Calculated properties

Compound & Space group & System & Functional & Remark & Result \\
\hline
CoCp2 adsorbed on Si(100)-(2×1), with one NH2 and one H on each dimer, and every NH2 on the same side of the row & - & coverage 0.85 per nm², intact & rev-vdW-DF2//r²SCAN+rVV10 & not checked against measurements & adsorption energy (negative if bound) -0.58 eV \\
gaseous InCl(OH)2 & - & name: chlorodihydroxoindium & G0W0@ωB97X-D3(BJ)//ωB97X-D3(BJ) & not checked against measurements & E_B of occupied level 8 (numbered from the HOMO, degenerate levels grouped) 17.1 eV; E_B of occupied level 9 (numbered from the HOMO, degenerate levels grouped) 24.4 eV; E_B of occupied level 10 (numbered from the HOMO, degenerate levels grouped) 25.8 eV; E_B of occupied level 11 (numbered from the HOMO, degenerate levels grouped) 26.1 eV; E_B of occupied level 12 (numbered from the HOMO, degenerate levels grouped) 30.7 eV \\
zinc-blende GeSi & - & Ag_{Ge} center, modeled as ordered, charge state q = -1 & r2SCAN & rough, as its electronic state depends on the k-points; sensitive to a small gap between the defect's levels & Ag–Si bond-stretching force constant (3 nearest Si neighbours) 6.0 eV/Å²; bond-stretching force constant k between Ag and its 4th closest Si atom 5.3 eV/Å² \\
Cl elimination from adsorbed SiHCl₃ to adsorbed SiHCl₂ on Si-terminated IrSi(011) (lattice axes b < a < c) carrying 19.1 Ir/nm² & - & lateral cell area: 1.57 nm² & harmonic transition-state theory on rev-vdW-DF2 & this method missed its lab check on clean surfaces' barriers; an adsorbed state may be short-lived; the surface itself rearranges; the saddle is mainly another motion than the bond's breaking & log10 of the reverse reaction rate per site in s⁻¹ at unit coverages and 300 °C -3.0 \\
amorphous oxide of Ga and Zn in the atomic ratio 1:1 & - & Ga atom (neighbours O at 1.83, 1.83, 1.84 and 1.85 Å; nearest metal Ga at 3.02 Å), defect-free, melt-quenched sample 5 & r2SCAN & not checked against measurements; a learned potential made the glass & initial-state gallium 1s core-electron binding energy minus its mean value in the film without defects -0.26 eV \\
asymmetric coincidence-site-lattice GB in bcc Mo, Σ = 75, 52.2°, (3 -4 0)/(2 -11 10), with N interstitial & - & site ranked 133 of 147 by stability with a machine-learned interatomic potential (1 = most stable), 0.67 solute atoms/nm² & RPBE & not checked against measurements & solute energy relative to that at its most favourable site in bulk Mo (negative values indicate a segregation tendency) -0.06 eV \\
first activated complex formed as HF splits the silicon–germanium bond of Si(GeH₃)(OH)F-GeH₃ (a cluster mimicking SiGe) in aqueous solution & - & 3 further explicit waters, etchant at 1 mol/L, associative path; at this point: Si-F forms and 2 H transfers & B3LYP-D4/C-PCM & - & r(Si–Ge_leaving) 2.396 Å; magnitude of the imaginary frequency ν‡ 144 cm-1; forming Si–F bond distance 2.247 Å; entering group–reaction centre–leaving group angle 83 ° \\
orthorhombic ZrSi₂ & Cmcm & bound C–vacancy pair, with the vacancy on the Zr site, & PBEsol on rescaled r²SCAN geometries & not checked against measurements & log10 of the vacancy concentration per host atom required to trap 50% of the C at 100 °C -15.8; log10 of the vacancy concentration per host atom required to trap 50% of the C at 400 °C -9.1; log10 of the vacancy concentration per host atom required to trap 50% of the C at 800 °C -5.9 \\
amorphous mixed oxide of indium, gallium and zinc in the atomic proportions 1:4:1 & - & Ga atom (bonded to 5 O; 3.78 Å from the defect) at interstitial H (charge -1; as H on metal; nearest metals Ga at 1.7 Å, Zn at 1.9 Å, Zn at 2.6 Å, Ga at 3.1 Å and Ga at 3.3 Å) & HSE06 on r²SCAN geometries & such values missed their lab check; a learned potential made the glass; usually not the lowest form at this charge & ⁷¹Ga quadrupolar coupling constant C_Q 16.3 MHz \\
RhSi & P213 & B20 structure, in tension along [111], other stresses relaxed & r2SCAN & - & σ_true at 15% tensile strain 19.2 GPa; σ_true at 17.5% tensile strain 19.5 GPa; σ_true at 20% tensile strain 19.6 GPa; σ_true at 22.5% tensile strain 19.5 GPa; σ_true at 25% tensile strain 19.1 GPa \\
an O vacancy near the interface of amorphous ZrO2 on amorphous SiO2 & - & 0.6 Å into the amorphous ZrO2 from interface 2, at a site bonded to 1 Si + 2 Zr, Fermi level at the VBM of amorphous ZrO2, against O2 molecules & HISS & one site in one model; a nearby site is lower; a lower state of another sort isn't counted; not checked against measurements & formation energy of the +1 charge state 3.36 eV \\
initial intermediate of aqueous F⁻ cleavage of the Si-O bond in Si(OSiH₃)F₂-OSiH₃, a cluster model for SiO₂ & - & 1 further explicit water, etchant at 1 mol/L, associative path; at this point: adduct & B3LYP-D4/C-PCM & - & r(Si–O_leaving) 1.656 Å \\
zinc blende ZnS doped with 16.7% Mg on the cation sites & - & cell and ions relaxed to zero stress, single Zn₄₀Mg₈S₄₈ SQS cell & r²SCAN+rVV10 & not checked against measurements & energy above the wurtzite phase -2.7 meV per formula unit \\
tetragonal Al₂Cu & I4/mcm & Mn_Cu + O_i defect complex, θ structure, 96-site cell, d = 3.84 Å, 1 host atom neighbouring both, O with 4 Al neighbours & RPBE on rescaled r²SCAN geometries & not checked against measurements; the functionals find different magnetic states & binding energy of the complex (positive if association is favoured) 0.083 eV \\
diffusion of the interstitial B along the Σ3 (111)[1-10] symmetric tilt grain boundary in CsCl-type RhAl & - & - & RPBE & not checked against measurements & defect segregation energy, E_seg, from the RhAl bulk to the boundary (negative for attraction) -2.89 eV \\
(101) surface of α-cristobalite SiO₂ with 4.9 Q³ silanols per nm² & - & reaction O-SiH2I* + OH → O-SiHI* + H2O (hydrogen abstraction by a radical; following O-H* + SiH2I2 → O-SiH2I* + HI; the grafted Si is bonded to one O of the surface), lateral cell size 1.63 nm² & transition-state theory on HSE06-D3(BJ)//r²SCAN+rVV10 with a CCSD(T) cluster correction & not checked against measurements; a lower path may exist; depends by tenths of an eV on whether the radical is hydrogen-bonded; depends on whether the radical takes a hydrogen bond; the saddle may be that of another motion & base-10 log of the elementary-step rate constant, in s⁻¹, from the adsorbed initial state at 400 °C 12.0 \\
monoclinic ZnGaInO₄ & P2/m & Zn_{Ga}–N_{O}, cation-ordered structure, O site coordinated by 2 Ga + 2 Zn, average distance 1.99 Å, total magnetic moment 2 μB for q = 0 and 1 μB for q = -1, metastable configuration for q = -1 & HISS + one-dimensional multiphonon theory with HSE06 coupling & one charge is never the lowest (negative U); the pair isn't bound at some charges; other routes probably dominate; such values missed their lab check badly, and real capture can be far faster & hole capture cross-section σ_p at 300 K via direct multiphonon emission, defect charge q = -1 before capture 8e-16 cm² \\
reaction of HF with Si(OH)₂F–GeH₃ (model compound for SiGe) that cleaves the Si–Ge linkage in aqueous solution & - & 3 additional explicit water molecules, 1 M etchant, associative mechanism & ωB97M-V/SMD//B3LYP-D4 & this method missed its lab check & reactant complex (RC) electronic energy relative to infinitely separated reactants -36.8 kJ mol⁻¹; relative electronic energy of TS1 (Si–F formation and 2 H transfers, separated reactants taken as zero) -18.8 kJ mol⁻¹; electronic energy of the first intermediate (adduct) relative to the separated reactants -46.1 kJ mol⁻¹; electronic energy of TS2 (Si-Ge bond cleavage) relative to the separated reactants 15.9 kJ mol⁻¹; electronic energy change from the isolated reactants to the second intermediate (bond cleaved, center bearing a new group) -4.2 kJ mol⁻¹; electronic energy of TS3 (2 H transfers) relative to the separated reactants 1.3 kJ mol⁻¹ \\
a bilayer of GaSe-type In2SeTe (Se-In-In-Te from the bottom) on GaSe-type In2SeTe (Te-In-In-Se from the bottom) in AbbA BccB stacking & - & sites lettered from the bottom, anions in capitals & HSE06 on r²SCAN+rVV10 geometries & not checked against measurements & VBM relative to the vacuum level above (at 0.12 of the way from Γ to K) -5.652 eV; share of the VBM partial charge density in layer 1 from the bottom 53 %; share of the VBM partial charge density in layer 2 from the bottom 47 %; conduction band edge at Γ with respect to the vacuum level above the slab -4.102 eV; projected weight of the lowest-energy conduction band state on layer 1 from the bottom 45 %; projected weight of the lowest-energy conduction band state on layer 2 from the bottom 55 % \\
amorphous silicon oxycarbide with 9% C and no H (modelled as Si42C10O64) & - & reaction Si-O + CH3OH → Si-OCH3 + H-O of one molecule with one Si-O bond, at one 1.66 Å bond picked as typical, with the attacked Si bonded to 3 O and 1 C, and the leaving O to 2 Si at an angle of 129° to the bond, at the transition state & r²SCAN+rVV10 & the glass is a bond-switching model & net Bader charge of the silicon atom under attack 3.11 e; Bader charge of the leaving oxygen -1.54 e; Bader effective charge of the O atom originating from the molecule -1.32 e; Bader charge of the transferred hydrogen 0.65 e \\
monoclinic HfO₂ & - & Zr_{Hf}–C_{O}, charge -1, spin 1/2, on the O site with 4 Hf at a mean 2.20 Å, about C1 symmetry, nucleus: Hf with 6 O at 2.08 to 2.24 Å and 1 C at 2.21 Å, 2.21 Å from the atom with the most spin & PBEsol on HSE06 geometries & this charge is never the stable one; the isotropic part lacks core polarization & A_iso(¹⁷⁷Hf) -15.7 MHz; ¹⁷⁷Hf anisotropic hyperfine parameter b (A∥ = a + 2b) -0.42 MHz \\
Ni(tmeda)(CH3)Cl adsorbed on Al-terminated NiAl(100) & - & tmeda: tetramethylethylenediamine & rev-vdW-DF2 & a bond is so stretched that an adsorbate may be little more than its pieces & intra-adsorbate Ni–Cl bond length 2.52 Å \\
elementary step Zn(C₂H₅)₂* → Zn(C₂H₅)* + C₂H₅* on the Ir(111) surface precovered by acetylacetonate (3.1 per nm²) & - & 1.61 nm² cell, acac: acetylacetonate & RPBE//rev-vdW-DF2 & it may split as it lands; the layer has a lower arrangement that the search missed; the layer rearranges into a higher form than its reference, and a lower one may exist; the search may have missed a lower arrangement of the layer; getting through the layer probably has a higher barrier; the reactant is unbound in this method, so this means little & E_TS − E_IS, with the adsorbed reactant as initial state 2.18 eV \\
wurtzite CdSe & P63mc & Mn on Cd's site, in the growth that favours it most, with chemical potentials relative to the elements of -0.54 eV for Mn and 0 eV for Cd & r²SCAN+rVV10 with HSE06 band edges & not checked against measurements & formation energy in the 0 charge state with the Fermi level at the valence band maximum 0.11 eV; formation energy with the Fermi level at midgap 0.11 eV \\
amorphous oxide of In and Ga in the atomic ratio 1:2 & - & In atom (bonded to 6 O; 2.80 Å from the defect) at interstitial H (charge +1; as a hydroxyl; nearest metals Ga at 2.4 Å, Ga at 2.5 Å, In at 2.5 Å, Ga at 2.6 Å and In at 2.8 Å) & r2SCAN & not checked against measurements; a learned potential made the glass; without the cell's charged background, about 0.2 eV higher per unit of positive charge; with the core hole its sign may differ & initial-state indium 1s core-electron binding energy minus its mean value in the film without defects 0.48 eV; change in the atom's initial-state In 1s binding energy on introducing the defect 0.39 eV \\
surface reaction SiH₃Cl* → SiH₃* + Cl* over NiSi(111) (Ni/Si termination) at a Me-amd coverage of 1.9 per nm² & - & 1.54 nm² cell, Me-amd: N,N'-dimethylacetamidinate & RPBE//rev-vdW-DF2 & not checked against measurements; an adsorbed state may be short-lived; the layer rearranges into a higher form than its reference, and a lower one may exist; the search may have missed a lower arrangement of the layer & energy change of the surface reaction, each species adsorbed on its own -1.75 eV \\
Ge & Fd-3m & ordered alloy with Mg on 1 of 16 Ge sites, neutral Ge15Mg cell of symmetry F-43m, in tension along [111], other stresses relaxed & r2SCAN & - & lateral strain ε_lat parallel to [1-10] at 15% axial extension -2.6 %; lateral strain ε_lat parallel to [1-10] at 17.5% axial extension -2.8 %; lateral strain ε_lat parallel to [1-10] at 20% axial extension -3.0 % \\
an O vacancy near the interface of amorphous La2O3 on amorphous SiO2 & - & 3.1 Å into the amorphous La2O3 from interface 1, at a site bonded to 4 La & TASK & one site in one model; the glass itself may hold the carrier; a charge may be bound only by the small cell; the same calculation in HSE06 missed its lab check & (0/-1) charge transition level above the VBM of amorphous La₂O₃ 4.08 eV \\
N on Si's site with added H near the interface of SiO2 on Si0.75Ge0.25(001) strained to Si & - & 3.8 angstroms inside the Si₀.₇₅Ge₀.₂₅ from interface 1 & HISS & one site in one model; one charge is only metastable; the passivant doesn't stay bonded at the defect; the same calculation in HSE06 missed its lab check & (0/-1) charge transition level above the VBM of Si₀.₇₅Ge₀.₂₅ 1.50 eV \\
reaction Me-amd* → CH3CNCH3* + CH3N* on Co/Si-terminated CoSi2(110) & - & Me-amd: N,N'-dimethylacetamidinate & r²SCAN+rVV10//rev-vdW-DF2 & the same calculation in rev-vdW-DF2 missed its lab check & E_TS − E_IS, with the adsorbed reactant as initial state 0.72 eV \\
4H-SiC & P63mc & Al on Si's site next to Sc on Si's site, 4H polytype, charge -1, spin 1/2, on the hexagonal site of Si and the quasi-cubic site of Si, about Cs symmetry, nucleus: Si with 4 C at 1.85 to 1.91 Å, 3.36 Å from the atom with the most spin, mean of 2 alike & DD-PBE0 on HSE06 geometries & - & Voronoi atomic spin population ρ -0.001 electrons \\
SiO₂ (nitrided) on SiC (4H polytype, polar planes) & - & C atom (bonded to 2 H at 1.08 to 1.10 Å and 2 Si at 1.96 to 1.99 Å; bonded to the added H; 0.7 Å into the amorphous SiO2 from the interface at the Si face (0001) of 4H-SiC) at interstitial H (charge +1; 1.1 Å into the amorphous SiO2 from the interface at the Si face (0001) of 4H-SiC) in a stack & PBEsol ΔSCF on HSE06 geometries & atoms' shifts narrowly missed their lab check; one small model of the interface; includes this model's interface dipole & C 1s CLS vs. the mean BE inside defect-free 4H-SiC 0.79 eV; initial-state component of the C 1s binding-energy shift, referenced to the average peak position inside pristine 4H-SiC 0.51 eV; C 1s CLS, final-state part (ref. mean line inside defect-free 4H-SiC) 0.28 eV \\